Relaxed structures from a DFT study of Cu on Si's site at the Si core of the basal 90° Shockley partial in SiC (P63mc)

They can include metastable forms and reference structures, such as a clean host or a free molecule. Learned potentials proposed many of the starting structures, and made any amorphous part.

The defect in the dipole's cell (C448CuSi447, net moment 1 μB), relaxed in r2SCAN:
896
Lattice="19.5304 -20.1947 -1.4829 17.7455 20.1947 1.5496 0 0 12.3107" pbc="T T T"
C 7.01 -2.978 -0.085
Si 5.331 -2.253 -0.103
C 19.095 -17.971 -0.029
Si 20.895 -17.346 -0.032
C 20.98 -15.452 -0.009
C 15.681 -15.425 -0.009
Si 17.457 -14.802 -0.005
Si 22.774 -14.828 -0.003
C 17.497 -12.908 0.015
C 22.813 -12.923 0.023
Si 15.735 -12.275 0.016
Si 21.04 -12.287 0.021
Si 26.388 -12.317 0.045
C 10.43 -10.413 0.024
C 15.736 -10.396 0.034
C 21.052 -10.392 0.04
Si 13.963 -9.776 0.034
Si 19.273 -9.759 0.041
Si 24.619 -9.75 0.048
C 8.648 -7.949 0.004
Si 10.421 -7.355 0.037
C 31.807 -5.316 0.033
Si 6.934 -4.851 -0.033
Si 28.174 -4.582 0.037
C 33.72 -2.807 0.001
C 28.162 -2.612 0.005
Si 31.946 -2.153 -0.009
C 26.398 -10.4 0.051
C 13.942 -7.898 0.051
C 19.252 -7.862 0.059
C 24.615 -7.833 0.062
C 29.973 -7.83 0.052
Si 15.698 -7.257 0.06
Si 21.025 -7.229 0.064
Si 26.398 -7.18 0.065
C 10.413 -5.506 0.061
C 15.647 -5.373 0.083
C 20.973 -5.337 0.084
C 26.382 -5.26 0.077
Si 12.14 -4.817 0.083
Si 17.395 -4.726 0.087
Si 22.743 -4.689 0.091
C 12.085 -2.932 0.13
C 17.282 -2.834 0.11
C 22.634 -2.795 0.12
Si 15.486 -2.218 0.121
Si 20.805 -2.184 0.114
Si 26.222 -2.056 0.118
C 15.261 -0.333 0.149
C 20.594 -0.301 0.135
C 25.783 -0.233 0.15
Si 18.783 0.323 0.126
Si 10.321 -2.407 0.156
Si 13.433 0.279 0.196
Si 24.05 0.38 0.154
C 9.898 -0.573 0.452
C 8.309 -0.558 1.1
C 4.434 -2.875 1.448
Si 7.89 -2.391 1.441
C 2.926 -0.318 1.415
C 29.43 -0.179 1.38
Si 4.756 0.292 1.366
C 4.935 2.183 1.431
Si 6.777 2.766 1.438
Si 18.237 -17.333 1.512
C 23.655 -15.473 1.532
C 18.323 -15.442 1.53
Si 14.828 -14.777 1.535
Si 20.107 -14.813 1.534
Si 7.767 -7.349 1.537
C 7.779 -5.493 1.52
C 30.974 -2.748 1.539
Si 2.709 -2.213 1.452
Si 34.658 -2.185 1.533
Si 29.166 -2.073 1.524
C 34.861 -0.291 1.502
Si 36.671 0.333 1.508
Si 31.341 0.407 1.466
C 31.559 2.281 1.514
Si 33.345 2.883 1.522
Si 28.161 3.009 1.514
C 6.819 4.675 1.494
C 28.186 4.867 1.543
Si 29.948 5.453 1.542
Si 10.43 10.434 1.543
C 15.799 12.31 1.532
C 21.099 12.284 1.533
Si 17.583 12.932 1.528
Si 22.871 12.888 1.534
Si 12.24 12.973 1.531
C 17.641 14.826 1.508
C 22.907 14.765 1.511
Si 14.092 15.486 1.507
Si 19.432 15.453 1.502
C 19.549 17.35 1.472
Si 17.804 17.996 1.475
C 14.855 -12.894 1.553
C 20.149 -12.914 1.556
C 25.487 -12.948 1.577
Si 13.091 -12.268 1.553
Si 18.382 -12.282 1.557
Si 23.711 -12.297 1.567
C 13.088 -10.403 1.569
C 18.388 -10.394 1.575
C 23.725 -10.392 1.583
Si 11.313 -9.804 1.566
Si 16.614 -9.763 1.576
Si 21.943 -9.755 1.582
Si 27.291 -9.751 1.593
C 11.303 -7.942 1.576
C 16.59 -7.874 1.595
C 21.93 -7.85 1.6
C 27.295 -7.824 1.6
Si 13.055 -7.296 1.592
Si 18.354 -7.241 1.601
Si 23.71 -7.209 1.604
Si 29.079 -7.179 1.589
C 13.02 -5.422 1.618
C 18.298 -5.354 1.622
C 23.672 -5.308 1.623
C 29.09 -5.248 1.577
Si 9.542 -4.916 1.601
Si 14.754 -4.751 1.627
Si 20.058 -4.712 1.626
Si 30.914 -4.659 1.567
Si 25.453 -4.64 1.629
C 19.941 -2.82 1.648
Si 18.133 -2.201 1.65
C 10.512 2.085 1.648
C 15.945 2.202 1.646
C 21.266 2.23 1.638
C 26.447 2.44 1.581
Si 12.307 2.768 1.645
Si 17.709 2.837 1.635
Si 23.005 2.876 1.63
C 12.239 4.671 1.602
C 17.619 4.726 1.606
C 22.929 4.761 1.603
Si 8.627 5.285 1.56
Si 14.023 5.33 1.6
Si 19.384 5.365 1.601
Si 24.672 5.428 1.589
C 8.636 7.217 1.554
C 13.993 7.238 1.577
C 19.342 7.258 1.579
C 24.646 7.301 1.576
C 29.956 7.322 1.561
Si 12.205 7.862 1.569
Si 17.561 7.879 1.575
Si 22.872 7.894 1.575
Si 28.181 7.924 1.563
C 12.207 9.776 1.551
C 17.551 9.771 1.556
C 22.857 9.767 1.56
Si 15.777 10.407 1.551
Si 21.09 10.397 1.554
Si 26.398 10.382 1.564
C 9.557 -3.086 1.666
C 14.654 -2.858 1.658
C 25.378 -2.735 1.672
Si 12.87 -2.259 1.679
Si 23.512 -2.151 1.662
C 17.93 -0.316 1.664
C 23.273 -0.272 1.711
Si 16.115 0.309 1.678
Si 21.454 0.34 1.677
C 12.581 -0.377 1.761
Cu 26.64 0.46 1.778
Si 10.707 0.186 1.891
Si 7.491 0.207 2.747
C 5.617 -0.36 2.877
C 19.096 -17.97 3.047
Si 20.896 -17.346 3.045
Si 6.934 -4.851 3.044
C 7.01 -2.978 2.993
Si 5.331 -2.253 2.974
C 32.198 -0.259 2.996
Si 2.067 0.321 2.962
Si 34.014 0.351 3.032
Si 28.809 0.569 2.954
C 7.684 2.104 2.967
C 2.236 2.212 2.984
Si 4.052 2.825 2.978
Si 5.929 5.331 3.034
C 14.971 14.843 3.049
C 20.287 14.808 3.045
Si 22.068 15.423 3.041
Si 16.774 15.466 3.043
C 16.886 17.365 3.019
C 20.98 -15.452 3.069
C 15.686 -15.423 3.069
Si 17.461 -14.8 3.073
Si 22.774 -14.828 3.074
C 17.498 -12.907 3.092
C 22.813 -12.923 3.1
Si 15.736 -12.274 3.094
Si 21.041 -12.287 3.099
Si 26.388 -12.317 3.123
C 10.429 -10.413 3.101
C 15.736 -10.395 3.111
C 21.052 -10.392 3.117
C 26.399 -10.4 3.129
Si 13.964 -9.776 3.111
Si 19.273 -9.759 3.118
Si 24.619 -9.751 3.126
C 8.648 -7.949 3.082
C 13.942 -7.898 3.129
C 19.252 -7.863 3.136
C 24.616 -7.835 3.14
C 29.972 -7.83 3.13
Si 10.421 -7.354 3.115
Si 15.698 -7.257 3.137
Si 21.025 -7.23 3.141
Si 26.399 -7.184 3.142
C 10.413 -5.506 3.139
C 31.808 -5.315 3.108
Si 28.187 -4.602 3.122
C 33.722 -2.808 3.077
C 28.191 -2.652 3.1
Si 31.951 -2.151 3.066
C 34.193 2.239 3.056
C 28.983 2.393 3.069
Si 9.546 2.691 3.138
Si 25.608 2.943 3.148
Si 30.755 2.947 3.064
C 9.528 4.625 3.118
C 14.939 4.709 3.145
C 20.282 4.737 3.144
C 25.559 4.822 3.127
C 30.804 4.816 3.081
Si 11.322 5.295 3.131
Si 16.713 5.353 3.14
Si 22.037 5.38 3.137
Si 27.306 5.466 3.09
C 11.311 7.218 3.109
C 16.673 7.252 3.117
C 21.998 7.267 3.117
C 27.298 7.328 3.1
Si 9.531 7.863 3.094
Si 14.886 7.872 3.112
Si 20.222 7.883 3.114
Si 25.523 7.913 3.109
C 9.537 9.785 3.083
C 14.882 9.772 3.093
C 20.208 9.768 3.096
C 25.513 9.775 3.104
Si 13.105 10.415 3.087
Si 18.439 10.404 3.091
Si 23.739 10.387 3.096
C 13.125 12.328 3.072
C 18.457 12.3 3.07
C 23.739 12.26 3.078
Si 14.918 12.945 3.067
Si 20.234 12.919 3.068
C 15.647 -5.374 3.161
C 20.973 -5.338 3.16
C 26.387 -5.266 3.156
Si 12.14 -4.817 3.161
Si 17.395 -4.726 3.165
Si 22.744 -4.692 3.166
C 12.085 -2.932 3.208
C 17.281 -2.835 3.187
C 22.634 -2.798 3.191
Si 10.321 -2.407 3.233
Si 15.486 -2.218 3.198
Si 20.806 -2.188 3.187
Si 26.299 -2.098 3.214
C 15.261 -0.333 3.225
C 20.599 -0.305 3.203
Si 18.786 0.323 3.198
Si 24.173 0.389 3.23
C 13.249 2.17 3.197
C 18.617 2.215 3.176
C 23.899 2.261 3.174
Si 15.024 2.817 3.179
Si 20.37 2.85 3.169
Si 13.432 0.278 3.273
C 9.898 -0.573 3.53
C 26.089 -0.25 3.464
C 8.309 -0.558 4.178
C 29.603 -0.201 4.445
Si 4.755 0.292 4.444
C 4.434 -2.875 4.526
Si 7.889 -2.391 4.519
Si 2.709 -2.213 4.53
C 2.925 -0.318 4.492
Si 31.404 0.392 4.536
C 4.935 2.183 4.508
Si 6.777 2.766 4.516
C 19.549 17.35 4.548
C 17.998 19.892 4.526
Si 18.241 -17.332 4.59
C 23.655 -15.473 4.609
C 18.326 -15.441 4.608
Si 14.835 -14.771 4.612
Si 20.108 -14.812 4.611
C 14.858 -12.89 4.63
C 20.15 -12.913 4.633
Si 13.092 -12.268 4.632
Si 18.383 -12.282 4.635
Si 23.712 -12.297 4.645
C 13.089 -10.402 4.646
Si 11.314 -9.803 4.643
Si 7.767 -7.348 4.614
C 7.779 -5.492 4.598
Si 30.923 -4.666 4.648
C 30.997 -2.762 4.622
Si 34.661 -2.185 4.609
Si 29.207 -2.072 4.603
C 34.865 -0.291 4.574
Si 36.674 0.333 4.583
C 31.579 2.278 4.591
Si 33.356 2.885 4.6
Si 28.161 3.034 4.633
C 6.819 4.675 4.571
C 28.18 4.877 4.627
Si 8.627 5.285 4.638
Si 29.948 5.457 4.626
C 8.636 7.217 4.632
C 24.647 7.3 4.65
C 29.955 7.324 4.64
Si 12.205 7.862 4.646
Si 28.18 7.925 4.641
C 12.207 9.776 4.628
C 17.551 9.771 4.633
C 22.858 9.767 4.637
Si 10.43 10.434 4.622
Si 15.776 10.407 4.628
Si 21.09 10.397 4.631
Si 26.398 10.383 4.641
C 15.799 12.31 4.609
C 21.099 12.284 4.611
Si 17.583 12.932 4.606
Si 22.871 12.888 4.612
Si 12.239 12.973 4.607
C 17.641 14.825 4.585
C 22.907 14.765 4.588
Si 14.093 15.486 4.584
Si 19.432 15.452 4.579
Si 17.804 17.996 4.551
C 25.487 -12.948 4.654
C 18.389 -10.393 4.653
C 23.725 -10.392 4.661
Si 16.614 -9.763 4.654
Si 21.942 -9.756 4.66
Si 27.291 -9.752 4.672
C 11.303 -7.942 4.654
C 16.59 -7.874 4.673
C 21.929 -7.852 4.677
C 27.296 -7.825 4.679
Si 13.055 -7.295 4.669
Si 18.354 -7.242 4.678
Si 23.708 -7.212 4.682
Si 29.08 -7.18 4.671
C 13.02 -5.422 4.696
C 18.298 -5.354 4.699
C 23.668 -5.314 4.699
C 29.095 -5.25 4.663
Si 9.542 -4.916 4.679
Si 14.754 -4.751 4.704
Si 20.058 -4.713 4.703
Si 25.449 -4.653 4.705
C 9.557 -3.086 4.744
C 14.654 -2.858 4.735
C 19.941 -2.821 4.722
C 25.367 -2.756 4.738
Si 18.133 -2.202 4.725
Si 23.512 -2.16 4.728
C 17.931 -0.316 4.736
Si 21.461 0.339 4.73
C 10.512 2.085 4.725
C 15.945 2.202 4.722
C 21.268 2.228 4.709
C 26.44 2.383 4.725
Si 12.307 2.768 4.723
Si 17.709 2.837 4.71
Si 23.008 2.873 4.707
C 12.239 4.671 4.68
C 17.619 4.726 4.683
C 22.93 4.758 4.678
Si 14.023 5.33 4.678
Si 19.384 5.364 4.677
Si 24.672 5.427 4.663
C 13.993 7.238 4.654
C 19.341 7.258 4.656
Si 17.56 7.879 4.653
Si 22.872 7.894 4.651
Si 12.87 -2.259 4.757
C 12.58 -0.377 4.838
C 23.296 -0.277 4.753
Si 16.115 0.309 4.753
Si 10.707 0.186 4.968
Si 26.671 0.547 5.037
Si 7.491 0.207 5.825
C 5.616 -0.36 5.955
Si 2.067 0.321 6.04
Si 28.841 0.564 5.965
C 7.684 2.104 6.045
C 19.098 -17.97 6.126
Si 20.897 -17.346 6.123
C 20.981 -15.452 6.147
C 15.689 -15.422 6.147
Si 6.934 -4.851 6.122
C 7.009 -2.978 6.071
Si 5.33 -2.253 6.052
Si 31.965 -2.153 6.147
C 32.231 -0.264 6.078
Si 34.03 0.35 6.113
C 2.236 2.212 6.062
C 34.201 2.24 6.134
C 29.023 2.411 6.142
Si 4.052 2.825 6.055
Si 30.773 2.955 6.142
Si 5.929 5.331 6.112
C 13.125 12.328 6.149
C 18.456 12.3 6.148
Si 14.918 12.944 6.144
Si 20.233 12.919 6.145
C 14.972 14.842 6.125
C 20.287 14.808 6.123
Si 22.068 15.423 6.118
Si 16.775 15.466 6.12
C 16.888 17.364 6.095
Si 17.462 -14.8 6.151
Si 22.774 -14.828 6.152
C 17.499 -12.907 6.17
C 22.814 -12.923 6.178
Si 15.737 -12.273 6.172
Si 21.041 -12.287 6.177
Si 26.388 -12.317 6.201
C 10.429 -10.411 6.179
C 15.737 -10.394 6.189
C 21.052 -10.392 6.195
C 26.399 -10.4 6.207
Si 13.964 -9.776 6.189
Si 19.273 -9.759 6.196
Si 24.619 -9.751 6.204
C 8.648 -7.948 6.159
C 13.942 -7.898 6.206
C 19.252 -7.863 6.214
C 24.616 -7.834 6.218
C 29.974 -7.831 6.21
Si 10.421 -7.354 6.192
Si 15.698 -7.257 6.215
Si 21.024 -7.23 6.219
Si 26.4 -7.183 6.221
C 10.413 -5.506 6.216
C 15.647 -5.373 6.238
C 20.972 -5.339 6.238
C 26.385 -5.263 6.235
C 31.812 -5.32 6.188
Si 12.14 -4.817 6.239
Si 17.395 -4.726 6.242
Si 22.742 -4.693 6.242
Si 28.179 -4.584 6.198
C 33.732 -2.812 6.156
C 28.171 -2.607 6.17
Si 9.546 2.691 6.216
Si 20.367 2.85 6.244
Si 25.572 2.976 6.247
C 9.528 4.625 6.195
C 14.939 4.709 6.222
C 20.281 4.737 6.219
C 25.547 4.837 6.209
C 30.816 4.825 6.158
Si 11.322 5.295 6.209
Si 16.713 5.352 6.217
Si 22.035 5.381 6.212
Si 27.3 5.473 6.174
C 11.311 7.218 6.187
C 16.673 7.252 6.195
C 21.998 7.268 6.193
C 27.296 7.332 6.179
Si 9.531 7.862 6.172
Si 14.886 7.872 6.19
Si 20.222 7.883 6.191
Si 25.52 7.915 6.186
C 9.537 9.785 6.161
C 14.882 9.772 6.17
C 20.208 9.768 6.173
C 25.511 9.776 6.181
Si 13.105 10.415 6.164
Si 18.438 10.404 6.168
Si 23.738 10.388 6.174
C 23.739 12.261 6.156
C 12.085 -2.932 6.286
C 17.282 -2.834 6.263
C 22.631 -2.797 6.263
Si 10.321 -2.407 6.311
Si 15.486 -2.218 6.275
Si 20.804 -2.187 6.261
Si 26.224 -2.081 6.287
C 15.261 -0.333 6.301
C 20.602 -0.302 6.267
Si 13.432 0.279 6.35
Si 18.786 0.323 6.268
Si 24.064 0.367 6.338
C 13.249 2.17 6.274
C 18.614 2.215 6.25
C 23.873 2.259 6.259
Si 15.024 2.817 6.256
C 25.843 -0.231 6.476
C 9.898 -0.573 6.607
C 8.309 -0.558 7.256
C 29.632 -0.196 7.507
Si 4.755 0.292 7.522
C 4.433 -2.874 7.604
Si 7.889 -2.391 7.596
Si 2.708 -2.213 7.608
C 2.924 -0.318 7.571
Si 31.413 0.387 7.61
C 4.935 2.183 7.586
Si 6.776 2.766 7.593
C 6.819 4.675 7.649
C 19.549 17.35 7.626
Si 17.805 17.996 7.629
C 17.997 19.892 7.604
Si 18.241 -17.332 7.668
C 23.654 -15.473 7.687
C 18.326 -15.441 7.686
Si 14.832 -14.774 7.688
Si 20.108 -14.812 7.689
C 14.857 -12.892 7.707
C 20.15 -12.913 7.711
C 25.487 -12.948 7.732
Si 13.092 -12.268 7.709
Si 18.383 -12.282 7.713
Si 23.711 -12.297 7.723
C 13.089 -10.402 7.724
C 18.389 -10.393 7.731
C 23.725 -10.392 7.738
Si 11.314 -9.803 7.721
Si 16.614 -9.763 7.732
Si 21.942 -9.756 7.738
Si 27.291 -9.751 7.749
C 11.303 -7.942 7.732
Si 7.767 -7.348 7.692
Si 13.055 -7.295 7.747
Si 29.079 -7.175 7.747
C 7.779 -5.493 7.676
C 29.093 -5.24 7.737
Si 30.923 -4.663 7.724
C 30.997 -2.762 7.696
Si 34.665 -2.186 7.689
Si 29.208 -2.053 7.673
C 34.872 -0.291 7.657
Si 36.676 0.334 7.663
C 31.59 2.276 7.668
Si 33.361 2.884 7.678
Si 28.168 3.029 7.693
C 28.18 4.876 7.702
Si 8.627 5.285 7.716
Si 24.662 5.438 7.743
Si 29.949 5.457 7.701
C 8.636 7.217 7.71
C 13.994 7.238 7.732
C 19.341 7.258 7.733
C 24.643 7.307 7.728
C 29.955 7.325 7.717
Si 12.205 7.862 7.724
Si 17.56 7.879 7.73
Si 22.869 7.897 7.729
Si 28.18 7.926 7.72
C 12.207 9.776 7.706
C 17.551 9.771 7.711
C 22.856 9.769 7.715
Si 10.43 10.434 7.7
Si 15.776 10.407 7.706
Si 21.088 10.398 7.709
Si 26.397 10.383 7.719
C 15.799 12.31 7.686
C 21.099 12.285 7.689
Si 17.583 12.932 7.683
Si 22.871 12.889 7.689
Si 12.241 12.971 7.687
C 17.641 14.825 7.663
C 22.907 14.765 7.666
Si 14.097 15.484 7.663
Si 19.432 15.453 7.657
C 16.59 -7.873 7.751
C 21.928 -7.852 7.755
C 27.296 -7.824 7.756
Si 18.354 -7.241 7.756
Si 23.707 -7.212 7.76
C 13.021 -5.422 7.773
C 18.298 -5.354 7.777
C 23.665 -5.313 7.777
Si 9.542 -4.916 7.757
Si 14.755 -4.75 7.782
Si 20.057 -4.712 7.78
Si 25.445 -4.651 7.783
C 9.557 -3.086 7.821
C 14.655 -2.858 7.813
C 19.941 -2.819 7.798
C 25.35 -2.756 7.817
Si 12.871 -2.259 7.834
Si 18.132 -2.2 7.802
Si 23.488 -2.158 7.812
C 17.93 -0.315 7.811
Si 16.114 0.309 7.829
Si 21.421 0.338 7.82
C 10.512 2.085 7.803
C 15.944 2.202 7.799
C 21.251 2.23 7.789
C 26.434 2.393 7.784
Si 12.307 2.768 7.8
Si 17.707 2.836 7.787
Si 22.987 2.879 7.787
C 12.239 4.671 7.757
C 17.618 4.726 7.76
C 22.922 4.764 7.756
Si 14.024 5.33 7.756
Si 19.383 5.365 7.754
C 12.581 -0.377 7.916
C 23.213 -0.28 7.851
Si 10.708 0.186 8.046
Si 26.621 0.546 8.027
Si 7.491 0.207 8.903
C 5.616 -0.36 9.032
Si 28.823 0.548 8.998
C 7.009 -2.978 9.148
Si 5.33 -2.253 9.13
Si 2.065 0.321 9.12
C 7.684 2.104 9.123
C 2.235 2.212 9.141
Si 4.052 2.825 9.134
C 19.095 -17.97 9.206
Si 20.895 -17.346 9.203
C 20.98 -15.452 9.225
C 15.687 -15.424 9.223
Si 17.46 -14.801 9.228
Si 22.774 -14.828 9.23
C 17.498 -12.907 9.248
Si 15.736 -12.274 9.249
C 8.648 -7.949 9.237
Si 6.934 -4.851 9.2
C 33.731 -2.812 9.233
C 28.166 -2.603 9.242
Si 31.963 -2.152 9.223
C 32.232 -0.264 9.161
Si 34.027 0.35 9.194
C 34.203 2.24 9.214
C 29.01 2.397 9.208
Si 30.766 2.946 9.211
C 30.812 4.819 9.233
Si 5.929 5.331 9.19
Si 27.298 5.473 9.248
Si 9.531 7.862 9.25
C 9.537 9.785 9.239
C 14.883 9.771 9.248
Si 13.105 10.414 9.243
Si 18.438 10.404 9.246
C 13.126 12.327 9.227
C 18.456 12.301 9.226
C 23.739 12.262 9.233
Si 14.919 12.943 9.223
Si 20.233 12.919 9.223
C 14.974 14.84 9.205
C 20.286 14.809 9.201
Si 22.068 15.423 9.196
Si 16.776 15.465 9.199
C 16.89 17.363 9.174
C 22.813 -12.923 9.256
Si 21.04 -12.287 9.255
Si 26.388 -12.317 9.279
C 10.429 -10.412 9.257
C 15.736 -10.395 9.267
C 21.052 -10.392 9.273
C 26.399 -10.4 9.285
Si 13.964 -9.776 9.267
Si 19.272 -9.759 9.274
Si 24.619 -9.75 9.281
C 13.943 -7.898 9.284
C 19.251 -7.863 9.292
C 24.615 -7.833 9.296
C 29.973 -7.829 9.286
Si 10.421 -7.354 9.27
Si 15.698 -7.256 9.293
Si 21.023 -7.23 9.297
Si 26.399 -7.182 9.298
C 10.413 -5.506 9.294
C 15.647 -5.373 9.316
C 20.97 -5.339 9.316
C 26.384 -5.262 9.311
C 31.811 -5.32 9.265
Si 12.14 -4.817 9.316
Si 17.396 -4.725 9.32
Si 22.739 -4.693 9.322
Si 28.176 -4.579 9.273
C 17.284 -2.832 9.342
C 22.622 -2.8 9.347
Si 20.796 -2.185 9.342
C 18.608 2.215 9.33
C 23.864 2.264 9.328
Si 9.546 2.691 9.294
Si 15.025 2.817 9.335
Si 20.359 2.852 9.324
Si 25.564 2.981 9.312
C 9.528 4.625 9.273
C 14.939 4.709 9.3
C 20.277 4.739 9.298
C 25.543 4.842 9.28
Si 11.322 5.295 9.287
Si 16.714 5.352 9.295
Si 22.031 5.385 9.291
C 11.311 7.218 9.265
C 16.674 7.251 9.273
C 21.996 7.271 9.271
C 27.295 7.333 9.256
Si 14.887 7.871 9.268
Si 20.221 7.884 9.269
Si 25.519 7.918 9.264
C 20.207 9.769 9.251
C 25.511 9.778 9.258
Si 23.737 10.389 9.251
C 12.085 -2.932 9.363
Si 10.321 -2.407 9.389
Si 15.487 -2.218 9.353
Si 26.216 -2.073 9.356
C 15.264 -0.332 9.38
C 20.573 -0.302 9.355
Si 13.434 0.279 9.428
Si 18.773 0.323 9.351
Si 24.034 0.371 9.402
C 13.25 2.17 9.352
C 25.82 -0.221 9.486
C 9.898 -0.573 9.685
C 8.309 -0.558 10.333
C 2.925 -0.318 10.648
C 29.611 -0.2 10.575
Si 4.755 0.292 10.6
Si 18.235 -17.334 10.747
C 4.433 -2.875 10.681
Si 7.889 -2.391 10.674
Si 2.709 -2.213 10.686
Si 29.201 -2.056 10.746
C 34.855 -0.29 10.745
Si 36.669 0.334 10.746
Si 31.391 0.387 10.681
C 4.935 2.183 10.664
C 31.583 2.274 10.742
Si 6.777 2.766 10.671
C 6.819 4.675 10.727
C 17.641 14.826 10.741
C 22.907 14.765 10.744
Si 14.096 15.484 10.74
Si 19.432 15.453 10.735
C 19.549 17.351 10.705
Si 17.804 17.996 10.708
C 17.994 19.892 10.687
C 23.654 -15.473 10.765
C 18.323 -15.442 10.764
Si 14.829 -14.776 10.764
Si 20.106 -14.813 10.767
C 14.856 -12.893 10.784
C 20.149 -12.914 10.789
C 25.487 -12.948 10.81
Si 13.092 -12.269 10.786
Si 18.382 -12.282 10.79
Si 23.711 -12.297 10.8
C 13.089 -10.403 10.801
C 18.388 -10.394 10.809
C 23.725 -10.391 10.816
Si 11.314 -9.804 10.799
Si 16.614 -9.763 10.81
Si 21.942 -9.755 10.816
Si 27.291 -9.75 10.827
C 11.303 -7.942 10.809
C 16.59 -7.874 10.829
C 21.928 -7.852 10.833
C 27.295 -7.823 10.834
Si 7.767 -7.349 10.77
Si 13.055 -7.295 10.825
Si 18.354 -7.241 10.834
Si 23.707 -7.211 10.837
Si 29.078 -7.175 10.823
C 7.779 -5.493 10.753
C 29.09 -5.241 10.812
Si 9.542 -4.916 10.834
Si 30.92 -4.663 10.8
C 30.992 -2.763 10.771
Si 34.658 -2.185 10.768
C 26.421 2.404 10.839
Si 33.355 2.883 10.752
Si 28.157 3.026 10.756
C 12.239 4.671 10.835
C 17.619 4.726 10.839
C 22.921 4.766 10.832
C 28.178 4.874 10.775
Si 8.627 5.285 10.793
Si 14.024 5.33 10.833
Si 19.383 5.365 10.834
Si 24.662 5.44 10.818
Si 29.946 5.454 10.775
C 8.636 7.217 10.788
C 13.993 7.238 10.81
C 19.342 7.258 10.812
C 24.642 7.309 10.805
C 29.954 7.323 10.794
Si 12.205 7.862 10.802
Si 17.561 7.879 10.809
Si 22.869 7.898 10.807
Si 28.18 7.925 10.797
C 12.207 9.776 10.784
C 17.551 9.771 10.789
C 22.856 9.77 10.793
Si 10.43 10.435 10.777
Si 15.777 10.407 10.784
Si 21.088 10.398 10.787
Si 26.397 10.383 10.797
C 15.799 12.31 10.765
C 21.099 12.285 10.766
Si 17.583 12.932 10.762
Si 22.871 12.888 10.767
Si 12.241 12.972 10.764
C 13.021 -5.422 10.851
C 18.298 -5.353 10.855
C 23.665 -5.313 10.856
Si 14.755 -4.75 10.86
Si 20.058 -4.711 10.86
Si 25.444 -4.648 10.858
C 9.557 -3.086 10.899
C 14.655 -2.858 10.891
C 19.942 -2.818 10.882
C 25.348 -2.753 10.888
Si 12.871 -2.259 10.912
Si 18.133 -2.2 10.883
Si 23.488 -2.15 10.889
C 17.93 -0.314 10.898
C 23.198 -0.275 10.923
Si 16.114 0.309 10.911
Si 21.415 0.34 10.897
C 10.512 2.085 10.88
C 15.944 2.202 10.879
C 21.249 2.231 10.866
Si 12.307 2.768 10.878
Si 17.707 2.837 10.868
Si 22.987 2.881 10.863
C 12.582 -0.377 10.994
Si 26.588 0.554 11.043
Si 10.708 0.186 11.124
Si 7.491 0.207 11.98
Si 28.755 0.555 12.037
C 5.617 -0.36 12.11
Si 2.066 0.321 12.196
C 7.684 2.104 12.2
C 2.235 2.212 12.218
Si 4.052 2.825 12.211
C 32.177 -0.26 12.256
Si 34.003 0.351 12.281
C 34.19 2.239 12.294
C 29.004 2.39 12.27
Si 30.755 2.944 12.279
C 30.809 4.817 12.308
Si 5.929 5.331 12.267
Si 27.3 5.467 12.325
C 11.311 7.218 12.342
C 27.297 7.329 12.334
Si 9.531 7.863 12.327
Si 14.886 7.872 12.346
Si 20.222 7.884 12.348
Si 25.521 7.913 12.343
C 9.537 9.785 12.316
C 14.883 9.772 12.326
C 20.208 9.768 12.329
C 25.512 9.775 12.337
Si 13.105 10.415 12.321
Si 18.438 10.404 12.324
Si 23.738 10.387 12.329
C 13.126 12.328 12.305
C 18.457 12.3 12.304
C 23.739 12.261 12.311
Si 14.918 12.944 12.301
Si 20.233 12.919 12.301
C 14.972 14.842 12.283
C 20.287 14.809 12.279
Si 22.068 15.423 12.274
Si 16.774 15.466 12.277
C 16.886 17.365 12.253
C 13.249 2.17 12.43
C 18.613 2.215 12.411
C 23.867 2.269 12.4
Si 9.546 2.691 12.371
Si 15.024 2.817 12.413
Si 20.366 2.851 12.405
Si 25.574 2.979 12.381
C 9.528 4.625 12.35
C 14.939 4.709 12.379
C 20.281 4.738 12.378
C 25.543 4.846 12.353
Si 11.322 5.295 12.364
Si 16.713 5.352 12.374
Si 22.036 5.382 12.371
C 16.673 7.252 12.351
C 21.998 7.269 12.351
C 17.997 19.892 13.762
